Calculated properties

We ran LC-ωPBE-D3(BJ)/SMD//B3LYP-D4 on the aqueous cleavage of the Si-Ge bond of Si(OSiH3)3-GeH3 (a cluster model of SiGe under its native oxide) by HF (3 extra explicit H2O, [etchant] = 1 M, associative pathway) (remark: this method missed its lab check; the change with temperature is unreliable; ωB97M-V's barriers for Ge and SiGe are far above those from measured etch rates) and found that its log10(k_Eyring/s⁻¹) per bond at 80 °C with 1 mol/L etchant is -2.7.
When the aqueous cleavage of the Si-O bond of Si(CH2NH2)(OH)2-OSiH3 (a cluster model of a low-k film or a silane's monolayer) by water (associative route in pure H₂O, 3 explicit waters in addition to the reactants) is calculated with ωB97M-V/C-PCM//B3LYP-D4 (remark: this method missed its lab check), the ΔG‡ at 25 °C (maximum rise in G from the reactants or any prior minimum) is 49.3 kJ/mol and the log10 of the per-bond transition state theory rate in s⁻¹ at 25 °C in pure H2O is 4.2.
When the reaction H* + H* → H2(g) (recombinative desorption) at neighbouring atoms of two dimers in one row (Si-H and Si-H) on Si(001)-2x1:H containing one surface P atom, placed at the closest like site that is not a bonded neighbour of the reaction site (P left uncapped by H, simulation cell 2.36 nm² in area) is calculated with HSE06-D3(BJ)//r2SCAN+rVV10 (remark: not checked against measurements), the reaction energy to the separated products is 2.32 eV, the reaction energy to the adsorbed products, before desorption is 2.25 eV and the ΔE_des of the gaseous product is 0.08 eV.
When a Ga atom (bonded to 4 O at 1.83 to 1.88 Å) in amorphous gallium-zinc oxide (1:1 Ga:Zn) (melt-quench model no. 1, without defects) is calculated with HSE06 on r2SCAN geometries (remark: such values missed their lab check; a learned potential made the glass), the ⁷¹Ga C_Q is 21.1 MHz.
When Cl-precovered Mo(110) (5.3 Cl per nm²) with adsorbed N2H4 (lateral cell area: 1.12 nm²) is calculated with rev-vdW-DF2 (remark: this method missed its lab check on clean surfaces), the adsorption energy ΔE_ads (exothermic negative) is -1.35 eV and the weakening of adsorption relative to the clean surface (positive if weaker) is 0.39 eV.
When dissociative electron ionisation of an isolated CHCl2Br molecule giving neutral CHClBr, Cl⁺ and 2 outgoing electrons is calculated with ωB97M-V//ωB97X-D3(BJ), the thermochemical reaction threshold ΔE(0 K) is 16.17 eV.
We ran DFT (PBEsol) on adsorbed atomic Se on the (111) surface of Cu [Fm-3m] (unreconstructed, with the A step (close-packed, with a square microfacet), on the vicinal (557) surface with terraces 12.4 Å wide, one Se per 7.6 Å of step, with Se at the step, bonded to 2 Cu of the step's edge, 2 Cu of the step's foot and 1 Cu of the terrace) and found that its Δz above the unrelaxed step-edge atoms is -0.03 Å, its lateral distance from the unrelaxed step edge (positive towards the lower terrace) is 1.97 Å and its shortest selenium-copper distance is 2.41 Å.
When a free-standing (011) film of 4 cation layers cut from polar orthorhombic (Pca21) HfO2 (polar axis c, with 1 × (F⁻ added on the positive face and O replaced by F on the negative face) per 37 Å² cell) is calculated with r2SCAN+rVV10 (remark: not checked against measurements), the mean bond length of F bound to 1 cation (at the polarization's positive face) is 1.90 Å, the mean Bader charge of F bound to 1 cation (at the polarization's positive face) is -0.69 e, the ⟨M–O⟩ bond length of 2-coordinated O at the positive polar (P⁺) termination is 1.97 Å, the average q_Bader of O bound to 2 cations (P+ face) is -1.24 e, the ⟨M–O⟩ bond length of 3-coordinated O at the positive polar (P⁺) termination is 2.09 Å and the average q_Bader of O bound to 3 cations (P+ face) is -1.29 e.
When the point defect O_i in β-Ga2O3 [C2/m] (most favourable atomic arrangement for each defect charge) is calculated with DD-r2SCAN (remark: not checked against measurements), the defect relaxation volume in charge state +1 at E_F = E_VBM is 9.1 Å3 and the relaxation volume for q = +1, E_F at the CBM is 16.3 Å3.
We ran r2SCAN-D4//ωB97X-D3(BJ) on the gas-phase dissociative electron attachment e⁻ + AsCl2(NEt2) → AsCl(NEt2)⁻ + Cl (remark: not checked against measurements) and found that its thermochemical reaction threshold ΔE(0 K) is 2.00 eV.
We ran HSE06 on r2SCAN+rVV10 geometries on an unsupported (101) nanosheet comprising 3 cationic layers of t-ZrO2 (P42/nmc) (planes indexed using lattice constants 3.6, 3.6, 5.2 Å, after adsorption of 4 H2O on each face of the 45 Å² cell) (remark: not checked against measurements) and found that its E_form from bulk monoclinic P21/c and free molecular H2O at 0 K is 5.7 meV per cation and its relative energy of the parent bulk polymorph, referenced to bulk monoclinic P21/c is 95.3 meV per cation.
When a freestanding 1.49-nm-thick (0001)-oriented thin film of Ru [P6_3/mmc] (7 ML, T = 300 K, I ∥ [1-100]) is calculated with PBEsol on rescaled r2SCAN geometries (remark: not checked against measurements), the width-normalized ballistic conductance is 30.5 G₀/nm, the Sharvin conductance per unit cross section G_Sh/A is 1.59 ×10¹⁵ S/m², the Sharvin conductance per unit area relative to the bulk value is 1.13 and the relative conductivity σ/σ_bulk (constant-τ approximation, same τ for both) is 0.918.
When the point defect Mg_Sn in rutile SnO2 [P4_2/mnm] (defects of charge -2 at 1×10²⁰ cm⁻³, no scattering by free electrons or holes, mean over crystal directions) is calculated with r2SCAN + T-matrix and Boltzmann transport (remark: this method missed its lab check on dopants that give free carriers; the defect's scattering is probably a little low), the phonon thermal conductivity at 300 K with mean free paths limited to 20 nm by boundary scattering is 10.3 W/m-K, the phonon thermal conductivity at 300 K with mean free paths limited to 100 nm by boundary scattering is 18.8 W/m-K and the phonon thermal conductivity at 300 K with mean free paths limited to 1000 nm by boundary scattering is 29.4 W/m-K.
When an O atom (bonded to 1 In, 1 Ga and 2 Zn; 3.06 Å from the defect) at interstitial H (charge +1; as a hydroxyl; nearest metals Zn at 2.2 Å, Ga at 2.5 Å, Ga at 2.8 Å, Zn at 2.8 Å and In at 3.0 Å) in amorphous In-Ga-Zn oxide (In:Ga:Zn = 3:1:2) is calculated with HSE06 on r2SCAN geometries (remark: such values missed their lab check; a learned potential made the glass), the ¹⁷O quadrupolar coupling constant C_Q is 2.60 MHz.
When [Co(NH3)3(H2O)3]³⁺(aq) + NH3(aq) ⇌ [Co(NH3)4(H2O)2]³⁺(aq) + H2O is calculated with PBE0-D3(BJ)/SMD//B3LYP-D4 with 12 explicit outer waters (remark: the same calculation in ωB97M-V/SMD missed its lab check; the method's mean absolute error on like measurements is 2.2 log units; a species may have a lower form), the log K for binding at 25 °C is 7.5.
When an AbC BcA-stacked parallel SnS2 bilayer (atomic planes listed from the bottom, A/B/C for anions and a/b/c for cations) is calculated with rev-vdW-DF2 with spin-orbit coupling (remark: not checked against measurements), the VB maximum at 0.28 of the Γ-to-M segment (upper vacuum level set to zero) is -6.906 eV, the share of the VBM partial charge density in layer 1 from the bottom is 50 %, the share of the VBM partial charge density in layer 2 from the bottom is 50 %, the E_CBM at M w.r.t. the vacuum above the top surface is -5.663 eV, the share of the CBM partial charge density in layer 1 from the bottom is 50 % and the share of the CBM partial charge density in layer 2 from the bottom is 50 %.
When mode I cleavage on (001) in TiAl3 [I4/mmm] (D022 structure, cut between atomic planes 2.14 Å apart, with Al outermost on one side and Ti and Al on the other) is calculated with r2SCAN meta-GGA (remark: not checked against measurements; r2SCAN probably overstates the clean faces' magnetism), the ideal work of separation to form two surfaces relaxed with (1×1) periodicity is 3.48 J/m^2, the unrelaxed work of separation (both surfaces combined) is 3.91 J/m^2, the σ_max of the rigid traction–separation curve is 24.2 GPa, the displacement jump at peak traction is 0.68 Å and the rigid separation energy per cut bond is 0.45 eV.
We ran DFT (PBEsol) on t-phase (P42/nmc) HfO2 with Zr dopants on 75% of cation sites filling adjacent cation planes in turn, planes normal to b in the polar phase (σ = 0, Zr24Hf8O64 supercell) (remark: the same calculation in r2SCAN+rVV10 missed its lab check) and found that its total energy difference with respect to the polar Pca2_1 polymorph is 38.3 meV per formula unit.
When a carbon dangling bond back-bonded to three silicon atoms near the interface of SiO2 on the polar basal faces of 4H-SiC (model #2) (0.8 Å into the 4H-SiC from interface 2, the C face, (000-1), of 4H-SiC against SiO2, total charge 0, reaction: C• + H2 → C-H + H) is calculated with RPBE + transition-state theory with a kT/h prefactor (remark: one path at one site in one model; the same calculation in HSE06 missed its lab check), the base-10 logarithm of the zero-point-corrected forward rate in s⁻¹ at 125 °C is 8.3, the base-10 logarithm of the zero-point-corrected forward rate in s⁻¹ at 400 °C is 10.4, the common logarithm of the zero-point-corrected back-reaction rate in s⁻¹ at 125 °C is 10.2 and the common logarithm of the zero-point-corrected back-reaction rate in s⁻¹ at 400 °C is 11.6.
When the reaction Al-O + H2O → Al-OH + H-O of one molecule with one Al-O bond in Al3O3N in the amorphous state (one representative 1.79 Å bond, attacked Al coordinated by 2 O and 2 N, leaving O by 3 Al at 89° and 131° to that bond) is calculated with r2SCAN+rVV10 (remark: a learned potential made the glass; rough, as the saddle's unstable mode wasn't resolved; the attacked bond doesn't fully break), the ΔZPE‡ relative to the separated gas molecule and glass host is 0.10 eV.
When an adlayer of TaCp on Al-terminated Al3Ta(110) (lateral cell area: 1.4 nm²) is calculated with optB88-vdW//rev-vdW-DF2 (remark: not checked against measurements; lies above a mixture of thinner and denser layers in rev-vdW-DF2), the average formation energy per adsorbate at a coverage of 2.2 nm⁻², relative to bulk Ta and gas-phase CH4 and H2 is 4.71 eV and the average formation energy per adsorbate at a coverage of 3.6 nm⁻², relative to bulk Ta and gas-phase CH4 and H2 is 4.94 eV.
We ran r2SCAN ΔSCF on a Ga atom (neighbours O at 1.81, 1.85 and 1.99 Å; H at 1.55 Å; nearest metal Zn at 2.70 Å; 1.55 Å from the defect) at interstitial H (charge -1; as H on metal; nearest metals Ga at 1.6 Å, Zn at 3.0 Å, In at 3.0 Å, Zn at 3.1 Å and Ga at 3.2 Å) in amorphous InGaZnO4 (cooled at 270 K/ps) (remark: not checked against measurements; a learned potential made the glass; usually not the lowest form at this charge; includes a lasting rearrangement of the glass; without the cell's charged background, about 0.2 eV higher per unit of positive charge) and found that its Ga 2p XPS binding energy shift vs. the mean over Ga atoms in the defect-free film is -0.21 eV.
When the gas-phase oxidative addition Rh(CH2CHCH2)(CO)2 + Si2H6 → Rh(CH2CHCH2)(SiH3)2(CO)2 is calculated with ωB97X-D3(BJ), the Si–Si distance of the broken bond in the product is 2.93 Å, the Mayer BO of the ruptured Si-Si bond at the product geometry is 0.17, the Rh-Si distance (shorter new bond in the product) is 2.37 Å, the Rh-Si Mayer bond order (shorter new bond in the product) is 0.78, the Rh-Si distance (longer new bond in the product) is 2.38 Å and the Rh-Si Mayer bond order (longer new bond in the product) is 0.77.
We ran r2SCAN with HSE06 band edges on Fe on Ti's site in tetragonal BaTiO3 [P4mm] (with the pure elements as reservoirs) (remark: the perfect host is probably unstable at 0 K; not checked against measurements) and found that its defect formation enthalpy with the Fermi energy at midgap is 5.92 eV and its energetically most favorable charge state, Fermi level halfway between VBM and CBM is -1 e.
We ran HSE06 hybrid DFT on interstitial hydrogen in a monoclinic HfO2(010) stack between TiN(001) electrodes, enriched by 7.5 O per nm² (monoclinic HfO2 side of interface 1, 6.6 Å from the outer electrode plane, sheet density 9.4×10¹³ cm⁻²) (remark: one site in one model) and found that its defect charge q for the Fermi level at that of the electrode is 1 e, its ΔN_Bader of the electrode due to the defect (positive for electrons gained) is 0.38, its shortest bond length of the H atom, to O is 0.970 Å and its net Bader charge of the H atom is 0.59 e.
When the gas-phase dissociative ionization e⁻ + GaMe2Ph → GaMe2⁺ + Ph + 2 e⁻ is calculated with ωB97M-V//ωB97X-D3(BJ) (remark: not checked against measurements), the thermochemical reaction threshold ΔE(0 K) is 9.63 eV.
We ran scalar-relativistic LDA on an isolated pair of neutral B and Sn atoms (lowest electronic state found, relative to the separate atoms) (remark: not checked against measurements) and found that its interaction energy at a separation of 0.9 Å is 69.95 eV, its interaction energy at a separation of 1 Å is 44.79 eV, its interaction energy at a separation of 1.1 Å is 28.83 eV, its interaction energy at a separation of 1.2 Å is 18.22 eV, its interaction energy at a separation of 1.3 Å is 10.95 eV and its interaction energy at a separation of 1.4 Å is 5.928 eV.
When an N vacancy near the interface of Si3N4 on the polar faces of Al0.25Ga0.75N (1.8 Å into the amorphous Si3N4 from interface 2, the N face, (000-1), of Al0.25Ga0.75N against Si3N4, at a site bonded to 3 Si, Fermi level at the VBM of Al0.25Ga0.75N, against N2 molecules) is calculated with HSE06 hybrid DFT (remark: one site in one model; the carrier is trapped on other atoms nearby; not checked against measurements), the ΔH_f (q = 0) is 3.57 eV.
We ran r2SCAN-D4//PBE0-D3(BJ) on the gas-phase reaction WCl4 + SiH4 → WHCl3 + SiH3Cl (remark: not checked against measurements; oxidative addition wasn't searched) and found that its Δ‡H (one step, 298 K, from separated reactants) is 68.9 kJ/mol.
We ran ωB97M-V//ωB97X-D3(BJ) on gas-phase abstraction from RuOF4 by CH3 to form RuOF3 and CH3F (remark: this method missed its lab check on transition metals' reaction enthalpies) and found that its H(products) − H(reactants) at 298 K is -195.4 kJ/mol, its ΔG_rxn (100 °C, 1 bar) is -210.1 kJ/mol, its ΔG_rxn (200 °C, 1 bar) is -213.4 kJ/mol, its ΔG_rxn (300 °C, 1 bar) is -216.3 kJ/mol and its ΔG_rxn (400 °C, 1 bar) is -219.0 kJ/mol.
When the gas-phase dissociative electron attachment e⁻ + GaH(OMe)2 → GaH(OMe) + OCH3⁻ is calculated with ωB97M-V//ωB97X-D3(BJ) (remark: not checked against measurements), the thermochemical reaction threshold ΔE(0 K) is 2.34 eV.
When an O atom (bonded to 1 In, 1 Ga and 2 Zn; 3.29 Å from the defect) at an O vacancy (charge +2; the missing O was bonded to 1 In, 1 Ga and 2 Zn; nearest metals In at 2.2 Å, Zn at 2.6 Å, Zn at 2.8 Å, Ga at 2.9 Å and Zn at 3.0 Å) in amorphous In-Ga-Zn-O (In:Ga:Zn = 5:1:6) is calculated with HSE06 on r2SCAN geometries (remark: such values missed their lab check; a learned potential made the glass; the structure isn't a minimum in HSE06; the sign means little, as η is near 1), the ¹⁷O quadrupolar coupling constant C_Q is 3.36 MHz.